Calculated properties

LaRu<sub>2</sub>As<sub>2</sub> [I4/mmm], dilute solid solution of iridium
functional: r²SCAN
remark: it replaces Ru; with a chemical potential of 0.0 eV for the replaced atom
E<sub>sol</sub> relative to the pure solute element: 0.11 eV

V3Te4 [C2/m], dilute Cu solute
functional: r²SCAN
remark: it replaces V; with a chemical potential of -0.92 eV for the replaced atom
E<sub>sol</sub> relative to the pure solute element: 0.37 eV

SrPdIn<sub>2</sub> [Cmcm], dilute solid solution of gold
functional: r²SCAN
remark: it replaces Pd; with a chemical potential of -0.93 eV for the replaced atom
E<sub>sol</sub> relative to the pure solute element: -0.63 eV

Cu<sub>2</sub>HgSnS<sub>4</sub> [I-42m], dilute solid solution of zirconium
functional: r²SCAN
remark: it replaces Sn; with a chemical potential of -0.51 eV for the replaced atom
E<sub>sol</sub> relative to the pure solute element: -3.52 eV

Sb<sub>4</sub>Te<sub>3</sub> [R-3m], dilute solid solution of chromium
functional: r²SCAN+rVV10
remark: it replaces Sb; with a chemical potential of 0.0 eV for the replaced atom
E<sub>sol</sub> relative to the pure solute element: -0.51 eV

B2 FeRh, dilute solid solution of manganese
functional: r²SCAN
remark: it replaces Fe; with a chemical potential of -0.46 eV for the replaced atom
E<sub>sol</sub> relative to the pure solute element: -1.08 eV

face-centered cubic Ir, dilute solid solution of ruthenium
functional: r²SCAN
remark: it replaces Ir
E<sub>sol</sub> relative to the pure solute element: -0.19 eV
enthalpy of dissolution per solute atom at saturation: 0.09 eV
solute misfit volume: -0.7 Å³ per solute atom
strongest solute–vacancy binding energy among neighboring sites: -0.14 eV

B2 FeCo [Pm-3m], dilute solid solution of manganese
functional: r²SCAN
remark: it replaces Fe; with a chemical potential of -0.43 eV for the replaced atom
E<sub>sol</sub> relative to the pure solute element: -0.63 eV

CaF2-type NiSi<sub>2</sub>, dilute solid solution of titanium
functional: r²SCAN
remark: it replaces Si; with a chemical potential of -0.1 eV for the replaced atom
E<sub>sol</sub> relative to the pure solute element: -0.77 eV

3R-CaSi<sub>2</sub> [R-3m], dilute solid solution of copper
functional: r²SCAN
remark: it replaces Si; with a chemical potential of -0.07 eV for the replaced atom
E<sub>sol</sub> relative to the pure solute element: 1.10 eV

ThCr2Si2-type SmIr<sub>2</sub>Si<sub>2</sub>, dilute solid solution of barium
functional: r²SCAN
remark: it replaces Sm; with a chemical potential of -2.93 eV for the replaced atom
E<sub>sol</sub> relative to the pure solute element: -0.54 eV

Ta<sub>3</sub>GaC<sub>2</sub> [P6<sub>3</sub>/mmc], dilute solid solution of phosphorus
functional: r²SCAN
remark: it replaces Ga; with a chemical potential of -0.29 eV for the replaced atom
E<sub>sol</sub> relative to the pure solute element: 0.29 eV